First-principles data

Within ωB97M-V//ωB97X-D3(BJ), gaseous ReOBr (name: bromooxorhenium) is found to have a multiplicity of the most stable spin state of 3. Within r²SCAN, an O atom (bonded to 1 In, 2 Ga and 1 Zn; 2.60 Å from the defect) at interstitial H (charge -1; as H on metal; nearest metals Zn at 1.7 Å, Ga at 1.9 Å, Ga at 2.5 Å, Ga at 2.8 Å and Zn at 3.1 Å) in amorphous In-Ga-Zn oxide (In:Ga:Zn = 1:2:1) (remark: such values missed their lab check; a learned potential made the glass; usually not the lowest form at this charge; includes a lasting rearrangement of the glass) is found to have a ¹⁷O QCC (C_Q) of 1.30 MHz and a quadrupolar asymmetry parameter η_Q of 0.86. Within r²SCAN+rVV10, an O atom (in Cl2MoO2; bonded to Mo) of reacted MoO2Cl2 (split into ClMoO2 (on Ga and N) and Cl (on Ga)) on clean GaN(101̄0) (at a coverage of 1.01/nm²) (remark: other products may be lower) is found to have a bond length d(O-Mo) of 1.67 Å and a vertical distance above the highest heavy atom of the adsorbate-free surface of 2.7 Å. Within r²SCAN + transition-state theory with a kT/h prefactor, a normal C-C bond near the interface between SiO₂ and the polar faces of 4H-SiC (model 4) (1.1 Å into the 4H-SiC from interface 1, the Si face, (0001), of 4H-SiC against SiO2, total charge 0, reaction: C-C + HCl → C-Cl + H-C) (remark: one path at one site in one model; not checked against measurements) is found to have a log₁₀ of the forward reaction rate (s⁻¹) including zero-point energy at 125 °C of -43.9 and a log₁₀ of the forward reaction rate (s⁻¹) including zero-point energy at 400 °C of -20.4. Within scalar-relativistic r²SCAN, an isolated system of one neutral strontium atom and one neutral tantalum atom (sign convention: + for a positive Ta end, state: lowest found) is found to have a dipole moment μ at an interatomic distance of 1.4 Å of -0.72 D, a dipole moment μ at an interatomic distance of 1.5 Å of -1.02 D, a dipole moment μ at an interatomic distance of 1.6 Å of -1.50 D, a dipole moment μ at an interatomic distance of 1.8 Å of -5.20 D, a dipole moment μ at an interatomic distance of 2 Å of -4.98 D and a dipole moment μ at an interatomic distance of 2.2 Å of -4.46 D. the first intermediate in the aqueous cleavage of the Ti-O bond of TiF3-OTi(OH)3 (a cluster model of TiO2) by F⁻ (3 further explicit waters, etchant at 1 mol/L, a path on which the metal first binds the new group; at this point: with the bond whole and a new group other than water on the metal) was studied in B3LYP-D4/C-PCM, where its r(Ti–O_leaving) equals 1.883 Å. interstitial O in amorphous InGaZnO4 of low density (4.75 g/cm³) (at a site where it rests at charge 0 as a peroxide ion, with O bonded to Ga at 1.90 Å, In at 2.28 Å, and O bonded to Zn at 2.15 Å, In at 2.25 Å, In at 2.26 Å, Fermi level at the conduction band minimum, against ½O2) was studied in DD-PBE0 (remark: a learned potential made the glass; not checked against measurements, and a related check on crystals missed; one site in one model; includes a lasting rearrangement of the glass), where its defect formation energy E^f[X^q] for q = -2 equals -2.58 eV. Within r²SCAN+rVV10, Ta adatom on free-standing 1L 1H-MoSe₂ with one top-face Se atom exchanged for O (remark: this method missed its lab check; the atom pulls one of the sheet's from its place) is found to have a transition-state energy relative to the isolated atom, for passage through the sheet of -3.59 eV, a relative energy of the pass-through transition state (zero: Ta atom in its bulk) of 4.72 eV and an energy of the penetration transition state referenced to the adatom on the pristine sheet of -1.08 eV. the CHCHCHCCCHO* + O* → CCHCHCCCHO* + OH* step on the (211) surface of Ir was studied in optB88-vdW//rev-vdW-DF2 (remark: the same calculation in rev-vdW-DF2 missed its lab check), where its ΔE‡ from the separately adsorbed reactants equals 1.88 eV. the gas-phase dissociative electron attachment e⁻ + SbH2(OiPr) → SbH2⁻ + OiPr was studied in PBE0-D3(BJ)//ωB97X-D3(BJ) (remark: not checked against measurements), where its thermodynamic threshold energy at 0 K equals 1.31 eV. Within r²SCAN, layered hexagonal AlN doped with 4.17 cat% Sc, held flat (no applied stress, one SQS realization with cell contents Al₄₆Sc₂N₄₈) is found to have an a-axis length of 3.311 Å and a c-axis length of 4.157 Å. Within r²SCAN, tantalum mononitride [P6̄m2] (WC structure, under uniaxial tensile stress along [21̄1̄0]) (remark: this method missed its lab check) is found to have an ideal tensile strength (ITS, first local maximum in true stress) of 67.3 GPa and an ideal strength to Young's modulus ratio of 0.113. Within PBEsol on HSE06 geometries, interstitial C in α-quartz silicon dioxide [P3₂21] (charge -1, spin 1/2, about C1 symmetry, nucleus: Si with 3 O at 1.62 to 1.63 Å and 1 C at 1.81 Å, 1.81 Å from the atom with the most spin, mean of 2 alike) is found to have an atomic spin population (Voronoi partitioning) of 0.038 electrons. Within GGA-PBEsol, TiN [Fm-3m] (under a constant hydrostatic pressure of 4 GPa, in shear on (110) along [1-10], other stresses relaxed, stress and strain counted from the hydrostatic state) is found to have a Cauchy shear stress τ under 1.4% shear deformation of 3.96 GPa, a Cauchy shear stress τ under 3.5% shear deformation of 9.61 GPa, a Cauchy shear stress τ under 7% shear deformation of 18.3 GPa and a Cauchy shear stress τ under 10.5% shear deformation of 26.1 GPa. SiHOC(CH3)(CHC(CH3)(O)) adsorbed on Ru/Si-terminated CsCl-type RuSi(110) was studied in rev-vdW-DF2, where its O-Si bond length of the adsorbed species equals 1.75 Å and its Si-H bond length of the adsorbed species equals 1.50 Å. Within ωB97M-V/SMD//B3LYP-D4, the aqueous oxidation of the Si-Si bond of SiH(OH)-SiH2 in the ring SiH(OH)(SiH2)4 (a cluster model of amorphous silicon) by peracetic acid (stepwise oxidative pathway, 1 M etchant, 3 added explicit waters) (remark: this method missed its lab check) is found to have a Gibbs free energy of association of the separated reactants into the reactant complex at 25 °C of 14.3 kJ/mol, a G(TS1) − G(separated reactants) for Si–O formation at 25 °C of 74.8 kJ/mol, a ΔG(separated reactants → intermediate adduct) at 25 °C of 60.9 kJ/mol, a TS2 free energy at 25 °C referenced to infinitely separated reactants (Si-O bond making, Si-Si and O-O bond breaking) of 77.0 kJ/mol and a ΔG(separated reactants → product complex) at 25 °C of -512.2 kJ/mol. Within rev-vdW-DF2, the step from cyclo[C(C(C)(CH₃))CHCC(C)CHCH]* and O* (initial state) to cyclo[C(C(C)(CH₂))CHCC(C)CHCH]* and OH* (final state) on the Ru(101̄1) facet (remark: not checked against measurements) is found to have a ΔE of reaction with adsorbates at infinite separation of 0.64 eV. the gas-phase reaction Al(CH3)ClF → AlCl + CH3F was studied in ωB97M(2)//PBE0-D3(BJ) (remark: the same calculation in ωB97M-V missed its lab check on main-group barriers; the program warned about an electronic state), where its one-step enthalpy of activation, 298 K equals 438.8 kJ/mol. the vapor-phase elimination of atomic O from TiOCl to give TiCl was studied in ωB97M-V//ωB97X-D3(BJ) (remark: not checked against measurements; unsure, as CCSD(T) disagrees), where its BDE at 0 K equals 6.87 eV. Mg-doped wurtzite ZnO with Mg on 50% of cation sites ((0001) film, in-plane biaxial strain +3%, a single quasi-random Zn₂₄Mg₂₄O₄₈ configuration) was studied in r²SCAN+rVV10 (remark: not checked against measurements), where its clamped static relative permittivity perpendicular to the c axis equals 6.94 and its clamped static relative permittivity along the c axis equals 9.61. Within scalar-relativistic r²SCAN, an isolated system of one neutral iron atom and one neutral arsenic atom (lowest-energy electronic solution found, classical scattering integral over the repulsive part of the pair potential, energy as E_CM) (remark: not checked against measurements) is found to have a momentum-transfer cross section at 100 eV of 3.64 Å², a momentum-transfer cross section at 300 eV of 2.29 Å², a momentum-transfer cross section at 1000 eV of 1.21 Å² and a momentum-transfer cross section at 3000 eV of 0.607 Å². Ruddlesden-Popper-type Sr₂TiO₄ with calcium substituting for 1 of the strontium atoms in 4 formula units (stress-free, space group Cm) was studied in HSE06 on r²SCAN+rVV10 geometries (remark: not checked against measurements), where its calculated band gap equals 3.53 eV. Within GGA-PBEsol, Ruddlesden-Popper Sr3Ti2O7 ((001) film at +2% biaxial strain, space group Cmc21, the ideal Ruddlesden-Popper cell's axes a ≤ b) (remark: not checked against measurements; functionals give different space groups; the cell is polar, so this may be a frozen ferroelectric's response) is found to have an ionic polarisation using formal charges of 15.8 μC/cm². Within LAK on r²SCAN geometries, rhombohedral InGaZnO₄ (R3m) with Ce substituting for 11.1% of the Ga (1.4×10²¹ dopants per cm³) (non-SOC calculation, crystal with distinct Ga and Zn layers, ordered array of charge-neutral dopants, undoped lattice constants from r2SCAN) (remark: not checked against measurements; dopant states pin the Fermi level, so the carrier count is an estimate) is found to have a mean energy of the minority-spin Ce f level in the conduction band (above the valence band edge) of 4.56 eV, a bottom of the minority-spin Ce f level in the conduction band (above the valence band edge) of 4.22 eV, a top of the minority-spin Ce f level in the conduction band (above the valence band edge) of 5.10 eV, a filling of the minority-spin Ce f level in the conduction band of 0.0 % and a share on Ce of the minority-spin Ce f level in the conduction band of 87 %.